First-principles data

| formula | space group | system | method | HSE06 refractive index at 248 nm | birefringence at 248 nm from the HSE06 band structure |
|---|---|---|---|---|---|
| ZnAlSbTe | R3m, no. 160 | wavelength: 248 | HSE | 2.85 | 0.104 |
| SnSe (tin selenide) | P6_3mc, no. 186 | wavelength: 248 | HSE | 2.63 | 0.409 |
| CaBeAsP | P2_1/m, no. 11 | wavelength: 248 | HSE | 3.47 | 0.171 |